At the r2SCAN level, CsBiO3 in R-3 shows a theoretical density of 6.40 g/cm3, a decomposition energy (negative if stable) of -43 meV atom⁻¹ and a cohesion energy of 3.54 eV atom⁻¹.
According to PBE, Al₃Ge₂MnTh₃ in P6̄2m has an atomic volume of 21 Å3/atom.